Calculated properties

- CoP2Ru [#11], temperature: 1600: PET-MAD, by classical dynamics mean linear thermal expansion coefficient from 300 to 1600 K by molecular dynamics with a universal interatomic potential 14.1 ppm/°C
- Hf3N4 [#12], temperature: 1600: PET-MAD, by classical dynamics mean linear thermal expansion coefficient from 300 to 1600 K by molecular dynamics with a universal interatomic potential 7.5 ppm/°C
- Ba5K2Nb8O26 [#12], temperature: 1600: PET-MAD, by classical dynamics mean linear thermal expansion coefficient from 300 to 1600 K by molecular dynamics with a universal interatomic potential 16.8 ppm/°C
- Al8Ge10Tc9 [#107], temperature: 1600: PET-MAD, by classical dynamics mean linear thermal expansion coefficient from 300 to 1600 K by molecular dynamics with a universal interatomic potential 10.7 ppm/°C
- cubic NiP2 [#205], temperature: 1600: PET-MAD, by classical dynamics mean linear thermal expansion coefficient from 300 to 1600 K by molecular dynamics with a universal interatomic potential 10.4 ppm/°C
- C2NbTa [#141], temperature: 1600: PET-MAD, by classical dynamics mean linear thermal expansion coefficient from 300 to 1600 K by molecular dynamics with a universal interatomic potential 6.5 ppm/°C
- C4Hf9N6 [#2], temperature: 1600: PET-MAD, by classical dynamics mean linear thermal expansion coefficient from 300 to 1600 K by molecular dynamics with a universal interatomic potential 8.5 ppm/°C